DFT results

Interstitial C next to a vacancy of Y in YSi in Cmcm (in a hole beside the vacant site) was studied in PBEsol (remark: not checked against measurements; probably only metastable against splitting into two defects), where its formation energy relative to that of C's most stable site (extreme Y-rich limit, where a native defect costs no energy) equals 6.00 eV, its formation energy relative to that of C's most stable site (extreme Si-rich limit, where a native defect costs no energy) equals 1.43 eV and its formation energy relative to that of C's most stable site (chemical potentials midway between their two extremes) equals 3.22 eV.

Within HSE06, Co_Si in zircon-type ZrSiO4 (remark: this charge state isn't settled) is found to have a distance from the Co atom to its nearest neighbour, O (charge -2) of 1.87 Å and a displacement of the Co atom from the lattice site (charge -2) of 0.00 Å.

A Ga atom (with a share of the trapped electrons; neighbours O at 1.95, 1.97 and 2.05 Å; nearest metal Ga at 2.46 Å; 1.43 Å from the defect) at an O vacancy (charge 0; the missing O was bonded to 3 Ga; nearest metals Ga at 1.4 Å, Ga at 1.5 Å, Ga at 2.8 Å, Ga at 3.2 Å and Ga at 3.3 Å) in amorphous Ga2O3 (a-Ga2O3) was studied in r²SCAN ΔSCF (remark: not checked against measurements; a learned potential made the glass), where its core-level Ga 2p binding-energy shift (relative to its element's mean in the defect-free film) equals 0.04 eV.

GaP (F-43m) with S replacing 3.12% of the P atoms (7.7×10²⁰ cm⁻³) (periodic dopants in charge state q = 0, undoped lattice parameters from r2SCAN, w/o SOC) was studied in TASK on r²SCAN geometries (remark: not checked against measurements), where its number of free electrons per dopant equals 1.

Within r²SCAN+rVV10, P on Cl's site in free-standing monolayer BiOCl (remark: such values missed their lab check) is found to have a transition level above valence band (+2/-2) of 2.02 eV, a transition level below conduction band (+2/-2) of 1.17 eV and a transition level relative to the vacuum level (+2/-2) of -5.69 eV.

Within rev-vdW-DF2, the band of the symmetric C-H stretch of CH3 bonded to N (2 modes per cell) at the reacting site after the step O-SiMe3* + Sn(NMe2)4 → O-Sn(NMe2)3* + SiMe3(NMe2) (earlier: SiMe3(NMe2) binds at O-H and loses NMe2 as HNMe2) on SiO2(101) (α-cristobalite, 4.9 single silanols/nm²) (cell area 1.6 nm²) (remark: such values missed their lab check in r2SCAN+rVV10; the product may have lower forms) is found to have a harmonic wavenumber (intensity-weighted mean) of 2886 cm-1.

Within RPBE//rev-vdW-DF2, Ru(CH2CHCH2)2(cod) adsorbed on Ru(0001) precovered with 1.9 CH2CHCH2 per nm² (1.59 nm² cell, cod: 1,5-cyclooctadiene) (remark: the same calculation in rev-vdW-DF2 missed its lab check on clean surfaces) is found to have an adsorption energy (negative if bound) of 0.72 eV.

Within HSE06 on r²SCAN geometries, an H atom (neighbours Ga at 1.57 Å (which has 3 O), Ga at 1.81 Å (4 O); nearest O at 2.25 and 2.31 Å) at interstitial H (charge -1; as H on metal; nearest metals Ga at 1.6 Å, Ga at 1.8 Å, Zn at 2.8 Å, Ga at 3.1 Å and In at 3.2 Å) in amorphous multicomponent oxide with In, Ga and Zn cations in a mole ratio of 1:4:1 (remark: such values missed their lab check, which had only other elements; a learned potential made the glass; usually not the lowest form at this charge) is found to have a quadrupole coupling C_Q of ²H of 0.090 MHz and a field-gradient asymmetry η of 0.25.